compound, space group, case, method, result
LiGeTaO5, #14, -, DFT-r2SCAN, density 5.63 g/cm³; energy above competing phases 5 meV/atom; cohesive energy 5.97 eV/atom
ScHf2N3, #164, -, revTPSS, magnetic moment 0.00 μB/atom
La3Au4Al4, Immm, -, DFT-r2SCAN, shear modulus 36 GPa; Young's modulus 96 GPa
B2 TiZn, Pm-3m, (111) surface, DFT-r2SCAN, surface energy 2.33 J/m2